Computed values

PBE0-D3(BJ)//ωB97X-D3(BJ) predicts that the gas-phase dissociative electron attachment e⁻ + Cu(hfac)(vtms) → Cu(hfac)⁻ + SiMe3(vinyl) (hfac: hexafluoroacetylacetonato, vtms: vinyltrimethylsilane) (remark: not checked against measurements) has a minimum energy thermochemically required for the reaction at 0 K of 0.34 eV. r2SCAN-D4//ωB97X-D3(BJ) gives the gas-phase dissociative electron attachment e⁻ + Ti(NMe2)(OH)2 → Ti(NMe2)(OH)⁻ + OH (remark: not checked against measurements) a minimum energy thermochemically required for the reaction at 0 K of 5.03 eV. CCSD(T)//ωB97X-D3(BJ) gives the gas-phase ion-pair formation e⁻ + InHMe → InH⁺ + CH3⁻ + e⁻ (remark: not checked against measurements) a minimum energy thermochemically required for the reaction at 0 K of 9.04 eV. PBE0-D3(BJ)//ωB97X-D3(BJ) predicts that the gas-phase dissociative electron attachment e⁻ + SnEt → Sn + C2H5⁻ (remark: not checked against measurements; an atom's spin-orbit lowering may be too small) has a minimum energy thermochemically required for the reaction at 0 K of 2.39 eV. r2SCAN-D4//ωB97X-D3(BJ) predicts that the electron-induced heterolysis SnF(OH) → SnF⁺ + OH⁻ in the gas phase (remark: not checked against measurements) has a minimum energy thermochemically required for the reaction at 0 K of 9.80 eV. r2SCAN-D4//ωB97X-D3(BJ) predicts that the gas-phase dissociative ionization e⁻ + ZrCp2Cl → ZrCpCl + Cp⁺ + 2 e⁻ (remark: not checked against measurements) has a minimum energy thermochemically required for the reaction at 0 K of 12.48 eV. B2GP-PLYP-D3(BJ)//ωB97X-D3(BJ) gives the gas-phase dissociative electron attachment e⁻ + GaH(OEt) → Ga(OEt) + H⁻ (remark: not checked against measurements) a minimum energy thermochemically required for the reaction at 0 K of 0.48 eV. ωB97M-V//ωB97X-D3(BJ) predicts that the gas-phase dissociative ionization e⁻ + MeNHNH2 → NHMe⁺ (rearranged) + NH2 + 2 e⁻ (parent molecule: methylhydrazine) has a minimum energy thermochemically required for the reaction at 0 K of 8.65 eV. r2SCAN-D4//ωB97X-D3(BJ) predicts that the gas-phase dissociative electron attachment e⁻ + ScCl3(OH2) → ScCl2(OH2)⁻ + Cl (remark: not checked against measurements) has a minimum energy thermochemically required for the reaction at 0 K of 4.31 eV. PBE0-D3(BJ)//ωB97X-D3(BJ) predicts that the gas-phase dissociative ionization e⁻ + WO2(OEt)2 → WO(OEt)2⁺ + O + 2 e⁻ (remark: not checked against measurements) has a minimum energy thermochemically required for the reaction at 0 K of 13.87 eV. ωB97M-V//ωB97X-D3(BJ) predicts that dissociative electron attachment to gas-phase B2Br4 yielding BBr2⁻ + BBr2 (parent molecule: diboron tetrabromide) (remark: not checked against measurements) has a minimum energy thermochemically required for the reaction at 0 K of 2.74 eV. B2GP-PLYP-D3(BJ)//ωB97X-D3(BJ) gives the reaction TeBr3(g) + e⁻ → TeBr2⁺(g) + Br(g) + 2e⁻ (remark: not checked against measurements) a minimum energy thermochemically required for the reaction at 0 K of 9.62 eV.